Calculated properties

Crystal & Case & Functional & Remark & Result \\
\hline
InGaZnO4 (amorphous, low density, 5.53 g/cm³) & In atom (with a share of the trapped electrons; neighbours O at 2.13, 2.23 and 2.30 Å; nearest metal Zn at 2.82 Å; 4.48 Å from the defect) at interstitial H (charge -1; as a hydroxyl; nearest metals Zn at 2.3 Å, Zn at 2.4 Å, Ga at 3.0 Å, In at 3.0 Å and Zn at 3.0 Å) & r²SCAN & a learned potential made the glass; metals trap two of the electrons, and in HSE06 such forms are almost never as stable as charge +1; includes a lasting rearrangement of the glass & ns(defect) − ns(no defect) within the same atom's sphere 0.22 \\
β-Si3N4(0001) surface terminated with 6.0 OH nm⁻² and 6.0 NH nm⁻² & reaction O-H* + HfCp2Me2 → O-Hf(C5H5)Me2* + CpH (HfCp2Me2 = bis(cyclopentadienyl)dimethylhafnium), 1.50 nm² cell & rev-vdW-DF2//r2SCAN+rVV10 & not checked against measurements; the slab has a lower form & ΔE_rxn (separated reactants → adsorbed products) -0.62 eV; ΔEr for non-interacting reactants going to non-interacting products -0.33 eV; desorption energy E_des of the gas-phase product 0.29 eV \\